Computed values

Task: estimate the r²SCAN result for AgO₂Rb₂STl₃ [Pmm2, orthorhombic] (remark: doubtful: the cell and its end members may not have kept one structure).
Answer: energy of mixing from Rb5AgO2S and Tl5AgO2S in the P4/mmm structure -8.858 meV/atom